compound	space group	system	method	remark	result
bare Rh(111)	-	surface Rh atom (bonded to 9 Rh, and to C of the adsorbate; level with the adsorbate-free surface's top heavy atom; one of 3 alike) beside the adsorbed product of the step Pt(MeCp)Me3 → Pt(MeCp)Me2* + Me*, coverage 1.01 per nm²	RPBE ΔSCF on r²SCAN+rVV10 geometries	its lab check passed, but had no case like this; the product may have lower forms	Rh 3d5/2 binding energy (referenced to the Fermi level, calibrated to one measured line) 306.93 eV; Rh 3d5/2 chemical shift referenced to the substrate's own Rh 3d5/2 line -0.29 eV
O vacancy with added H near the amorphous HfO₂/amorphous InGaZnO₄ interface	-	1.1 Å into the amorphous HfO2 from interface 1	HSE	one site in one model; the defect moves or rebonds away from this site; a lower state of another sort isn't counted; a lower structure may be missing; the passivant doesn't stay bonded at the defect; includes a wider rearrangement of the stack; not checked against measurements	binding energy E_b referenced to an isolated H atom, positive for a bound state, for the Fermi level at the valence band maximum of amorphous InGaZnO₄ 5.77 eV; binding energy with respect to atomic H (positive = exothermic binding) at E_F = E_V + E_g/2 of amorphous InGaZnO₄ 4.46 eV; E_bind of H (isolated-atom reference, positive = stable against loss of the atom), E_F at the amorphous InGaZnO₄ CBM 3.15 eV
TaSi2	P6222	Y on Ta's site	RPBE on r²SCAN geometries	not checked against measurements	solution energy of Y relative to bulk Y and bulk Ta 1.38 eV
uncovered (111) face of In₂O₃ in its bixbyite form	-	surface O atom (bonded to 3 In, and to Si of the adsorbate; 0.2 Å above the adsorbate-free surface's top heavy atom) beside reacted SiF4 (split into F3Si (on O) and F (on In)), coverage 0.56 per nm²	r²SCAN ΔSCF on r²SCAN+rVV10 geometries	its lab check passed, but had no case like this; other products may be lower	O 1s BE (vs. E_vac of the adsorbate-free surface, one-point calibration to experiment) 536.78 eV; O 1s chemical shift referenced to the substrate's own O 1s line 1.84 eV; ΔBE_initial(O 1s) vs. substrate peak 0.78 eV; core-hole screening contribution to the O 1s BE shift relative to the substrate signal 1.06 eV
InP (F-43m) with Y on 3.12% of the In sites (6.1×10²⁰ cm⁻³)	-	periodic array of neutral dopants, at the undoped r2SCAN+rVV10 lattice, no spin-orbit coupling	LAK on r²SCAN geometries	not checked against measurements	CB group velocity divided by that of the pristine host, corrected for supercell folding and taken at the level one electron per impurity atom would reach 0.91; spectral weight of the unfolded conduction band at the level corresponding to one electron per dopant 87 %; yttrium admixture in the conduction band at the level reached if each dopant gave one electron 6.3 %; CB weight on replaced host atom (undoped, at E_F for n = N_dopant) 1.9 %
uncoated rutile-phase TiO₂(110)	-	ordered monolayer of the phosphonic acid C4H11O3P (R-PO(OH)2 → RPO3H* + H*, R = butyl, H* on a surface anion)	optB88-vdW on rev-vdW-DF2 geometries	this kind of calculation missed its lab check; sensitive to the slab's thickness; at one density or more, not every molecule is bonded to the surface; at one density or more, protons moved, so the layer isn't quite the equation's product	grafting density giving the lowest per-molecule energy (of 2.61, 3.49 and 5.23) 2.61 molecules/nm²
GaN (gallium nitride)	-	Ag_{Ga} defect, charge +1, spin 3/2, about C3v symmetry, nucleus: Ga with 4 N at 1.94 to 1.95 Å, 5.52 Å from the atom with the most spin, mean of 3 alike	HSE	the isotropic part lacks core polarization	⁶⁹Ga isotropic hyperfine coupling -2.99 MHz; ⁶⁹Ga anisotropic hyperfine parameter b (A∥ = a + 2b) 0.15 MHz
TiC (titanium carbide)	Fm3̄m	Cd_{Ti} defect, rich limits set by the pure elements or spontaneous vacancies, ignoring other compounds	optB86b-vdW on r²SCAN geometries	not checked against measurements	Cd impurity formation energy in the Ti-rich limit, referenced to bulk Cd 6.76 eV; Cd impurity formation energy in the C-rich limit, referenced to bulk Cd 5.90 eV
α-cristobalite SiO2(101) with 4.9 single silanols per nm²	-	etch step (*O)SnF3 + H2O(g) → *OH + SnF3(OH)(g) (H2O breaking the last Sn-O back bond; once the site has reacted with 2 HF; Sn in place of the reacting Si atom; the site also has a dative bond to *OH), 1.63 nm² cell	RPBE//r²SCAN+rVV10	r2SCAN+rVV10 missed its lab check on barriers; a higher saddle may lie on the way; other bonds change too; the saddle may be that of another motion	barrier height ΔE‡ above the adsorbed pre-reaction complex 0.61 eV; saddle-point energy relative to the separated-reactant asymptote -0.02 eV; activation barrier in the backward direction from an intermediate 0.75 eV
the reaction SiCl4* → SiCl3* + Cl* on Co/Si-terminated CoSi(100) precovered with 13.7 Si per nm²	-	1.17 nm² cell	optB88-vdW//rev-vdW-DF2	the same calculation in rev-vdW-DF2 missed its lab check on clean surfaces' barriers; the saddle is mainly another motion than the bond's breaking	activation energy (E_a) relative to the adsorbed reactant state 0.58 eV; transition-state energy relative to the gas-phase reactant 0.02 eV
GaAs (gallium arsenide)	-	Feᵢ defect, net spin 4 μB at charge +2 and 3 μB at charge +1, in a metastable form at charge +2	HISS	-	configuration-coordinate difference ΔQ between the q = +2 and q = +1 equilibrium geometries 1.78 amu^½ Å; maximum atomic displacement between charge states +2 and +1 0.10 angstrom
cyclo-C(CH₃)CCCHCH(O) adsorbed on Ir(100)	-	-	rev-vdW-DF2	-	shortest C–Ir bond length between adsorbate and surface 2.06 angstrom; shortest O–Ir bond length between adsorbate and surface 2.20 angstrom; maximum C–C bond distance in the adsorbate 1.56 angstrom; r(C–O) within the adsorbate 1.50 angstrom
F⁻-assisted Si–Ge bond oxidation by H₂O₂ in water for the SiH₃-GeH₃ cluster model of SiGe	-	3 further explicit waters, etchant at 1 mol/L, its parts already together, multistep oxidation	PBE0-D3(BJ)/SMD//B3LYP-D4	this method missed its lab check	ΔG_RC relative to isolated reactants (T = 25 °C) 23.2 kJ mol⁻¹; free energy of activation from the separated reactants to the first transition state at 25 °C (Si–O bond formation with 2 hydrogen transfers) 71.9 kJ mol⁻¹; ΔG(separated reactants → intermediate adduct) at 25 °C 66.9 kJ mol⁻¹; Gibbs free energy of TS2 (Ge–O bond formation, Si–Ge and O–O bond cleavage, H transfer) relative to the separated reactants at 25 °C 91.0 kJ mol⁻¹; G(product complex) − G(separated reactants) at 25 °C -380.4 kJ mol⁻¹
decomposition of adsorbed COOH to adsorbed CO and adsorbed OH on Al/Ru-terminated RuAl(110)	-	-	harmonic transition-state theory on r²SCAN+rVV10//rev-vdW-DF2	the same calculation in rev-vdW-DF2 missed its lab check on barriers; the saddle is mainly another motion than the bond's breaking; the slab's lower magnetic state isn't used	log10 of the rate constant of the forward reaction in s⁻¹ at 200 °C 8.4; log10 of the rate constant of the forward reaction in s⁻¹ at 300 °C 9.1; log10 of the rate constant of the forward reaction in s⁻¹ at 400 °C 9.6; 300 °C reverse rate constant per site at unit coverages, log10(k/s⁻¹) -3.9
reaction Ru(acac)2(CO)2(g) + 3/2 HCHO(g) → Ru(s) + 3 C2H2(g) + 15/2 CO(g) + 11/2 H2(g)	-	acac: acetylacetonate	ωB97M-V with measured sublimation enthalpies	this method missed its lab check	reaction enthalpy at 298 K 11.82 eV
wet etching of the Si-C bond of SiF₃-CH=CH₂ by HF₂⁻ (cluster for a low-k film before or after plasma treatment)	-	3 further explicit waters, etchant at 1 mol/L, associative path	DLPNO-CCSD(T)/CBS//B3LYP-D4 plus ωB97M-V/SMD solvation	this method missed its lab check	ΔG_RC relative to isolated reactants (T = 25 °C) 28.3 kJ mol⁻¹; Gibbs energy change from the separated reactants to the first intermediate (adduct) at 25 °C -4.4 kJ mol⁻¹; relative Gibbs energy of TS2 (Si-F formation and H transfer, 25 °C, separated reactants = 0) 28.9 kJ mol⁻¹; free energy of intermediate 2 (an adduct) with respect to the isolated reactants at 25 °C 22.0 kJ mol⁻¹; relative free energy of the third TS with respect to the separated reactants, Si-C scission and H transfer at 25 °C 89.6 kJ mol⁻¹; G(product complex) − G(separated reactants) at 25 °C -131.7 kJ mol⁻¹
TaN (tantalum nitride)	P6̄2m	interstitial In diffusion	r²SCAN	not checked against measurements; may not be converged with the cell's size	transition-state solution energy of In, highest saddle, vs. elemental bulk In 14.88 eV
amorphous oxide of In and Ga in the atomic ratio 1:5	-	O atom (bonded to 1 In and 3 Ga; to 3 Ga without the defect; 2.74 Å from the defect) at interstitial H (charge -1; as H on metal; nearest metals Ga at 1.5 Å, Ga at 2.7 Å, Ga at 2.8 Å, Ga at 2.9 Å and Ga at 3.1 Å)	r²SCAN	not checked against measurements; a learned potential made the glass; usually not the lowest form at this charge; without the cell's charged background, about 0.2 eV higher per unit of positive charge; with the core hole its sign may differ	initial-state contribution to the O 1s binding energy shift from the average over O atoms in the defect-free film 0.28 eV; initial-state O 1s core-level binding energy shift relative to the same atom in the defect-free structure -0.02 eV
Cl/Al(100) at a coverage of 3.1 atoms/nm²	-	recoil ejection of AlCl from the surface, kick along the outward normal to the group fragment of 1 Al and 1 Cl as a whole, which has 1 Al-Al and 2 Al-Cl bonds to the surface and whose Al lies 1.87 Å below the highest atom, 1.27 nm² cell at 0 K	r²SCAN molecular dynamics	not checked against measurements	outward kinetic energy left to the fragment of 1 Al and 1 Cl once it has escaped (estimated after a recoil of 5.009 eV) 0.03 eV; outward kinetic energy left to the fragment of 1 Al and 1 Cl once it has escaped (estimated after a recoil of 5.637 eV) 1.13 eV
amorphous oxide of In and Ga in the atomic ratio 1:2	-	O atom (bonded to 1 In and 2 Ga; 2.79 Å from the defect) at an O vacancy (charge +2; the missing O was bonded to 1 In and 2 Ga; nearest metals Ga at 1.8 Å, In at 2.1 Å, Ga at 2.6 Å, Ga at 3.2 Å and In at 3.3 Å)	r²SCAN	such values missed their lab check; a learned potential made the glass; includes a lasting rearrangement of the glass	electric quadrupole coupling constant C_Q of the O-17 nucleus 5.48 MHz; electric field gradient asymmetry parameter 0.67
BAs	F-43m	under a constant hydrostatic tension of 2 GPa, in tension along [111], other stresses relaxed, stress and strain counted from the hydrostatic state	r²SCAN	-	lateral strain in the [11̄0] direction at 14.1% elongation -0.5 %; lateral strain in the [11̄0] direction at 15% elongation -0.5 %; lateral strain in the [11̄0] direction at 16.2% elongation -0.6 %; lateral strain in the [11̄0] direction at 17.5% elongation -0.6 %
chlorinated monoclinic HfO₂(1̄11) surface at a Cl coverage of 9.2 nm⁻²	-	ligand transfer Cl* + HCOOH → HCOO* + HCl, which hands HCOO to a top Hf atom (originally bonded to 4 O and 3 Cl), 1.31 nm² cell	HSE06-D3(BJ)//r²SCAN+rVV10	not checked against measurements; a far lower form of the product probably exists; includes a rearrangement after desorption; includes the strain of a crowded layer; the product has a lower form	energy change on desorption of the gaseous product -0.16 eV
single Ti atom adsorbed at the B step edge (triangular microfacet) of Au(111)	-	-	GGA-PBEsol	the same calculation in r2SCAN+rVV10 missed its lab check on barriers; the adatom is metastable, as it's lower once it enters or rearranges the surface	activation energy for adatom hopping on the upper terrace 0.124 eV; activation energy for adatom hopping along the foot of the step 0.340 eV; descent saddle-point energy for the hop mechanism, relative to the upper-edge adsorption site 0.487 eV; Schwoebel barrier for hopping over the step edge (descent saddle less terrace saddle) 0.363 eV
β-silicon nitride	-	nearest-neighbor Hf_{Si}–C_{Si} pair, in its lowest form at each charge	r²SCAN	its two charges lie on unlike sites or axes; not checked against measurements	E(+/0) - E_VBM 0.19 eV; dε(+1/0)/dP, referenced to the VBM -10 meV/GPa; pressure derivative of the (+1/0) level depth below the conduction-band minimum 25 meV/GPa
pristine Si₀.₅Ge₀.₅(100) with buckled dimers in a p(2×2) arrangement	-	O atom (bonded to C) of intact adsorbed CO, coverage 0.82 per nm²	r²SCAN on r²SCAN+rVV10 geometries	one random arrangement of the alloy	ground-state Bader charge of O -1.08 e
surface-hydroxylated m-ZrO₂(1̄11) (4.5 OH_br/nm²)	-	O atom (bonded to C and Si, and to Zr of the surface; accepting an H bond from O; one of 3 alike) of intact adsorbed Si(nPr)(OMe)3, coverage 0.75 per nm²	HSE06 ΔSCF on r²SCAN+rVV10 geometries	not checked against measurements; a bond of the surface opens	core-level O 1s binding-energy shift (relative to O bonded to C and Si in gaseous Si(nPr)(OMe)3) -0.33 eV
bulk CuCl	F-43m	etch reaction CuCl(s) + Htfac(g) → Cu(tfac)(g) + HCl(g) (tfac = trifluoroacetylacetonate)	r²SCAN+rVV10	-	overall reaction energy per removed atom 2.67 eV
otherwise H-covered cubic SiC(001)-2×1 (3C polytype)	-	reaction C2H2(g) → C2H2* (addition to dangling bonds; one C atom bonds to the bare site) at a bare Si atom, a neighbouring Si bears H, 1.52 nm² cell	RPBE//r²SCAN+rVV10	not checked against measurements	precursor-state adsorption energy before reaction (negative = bound) 0.09 eV; E(product) − E(separated reactants) -0.46 eV
beta-Ga2O3	C2/m	Al on Ga's site next to Fe on Ga's site, charge 0, spin 5/2, on the Ga site with 6 O at a mean 2.00 Å and the Ga site with 6 O at a mean 2.00 Å, about C1 symmetry, nucleus: O with 2 Ga at 1.83 Å and 1 Fe at 1.96 Å, 1.96 Å from the atom with the most spin	r²SCAN on HSE06 geometries	-	nuclear quadrupole coupling constant of ¹⁷O 5.55 MHz; Voronoi spin population of the atom 0.127 electrons
single H atom bound to the Al/Rh-terminated RhAl(110) slab already bearing 3.0 Cl adatoms per nm²	-	1.01 nm² cell	r²SCAN+rVV10//rev-vdW-DF2	the same calculation in rev-vdW-DF2 missed its lab check on clean surfaces	ΔE_form, H₂(g) reference -0.68 eV; change in adsorbate binding energy from the clean surface (positive = weakened, negative = strengthened) -0.08 eV
near-interface C_O in an a-Al₂O₃/a-InGaZnO₄ stack	-	3.5 Å into the amorphous InGaZnO4 from interface 2	HISS	one site in one model; the glass itself may hold the carrier; a nearby site is lower; a lower state of another sort isn't counted; includes a wider rearrangement of the stack; an unsure charge correction; the same calculation in HSE06 missed its lab check	+6/+4 CTL referenced to the VBM of amorphous InGaZnO₄ 3.17 eV
the aqueous cleavage of the Ge-Ge bond of Ge(GeH3)2(OH)-GeH3 (a cluster model of germanium) by NH2O⁻	-	3 further explicit waters, etchant at 1 mol/L, associative path	ωB97M-V/C-PCM//B3LYP-D4	this method missed its lab check; no saddle was found, so a constrained structure stands in for it	free energy of the Ge–Ge cleavage transition state TS2 at 25 °C relative to the reactants at infinite separation 50.1 kJ mol⁻¹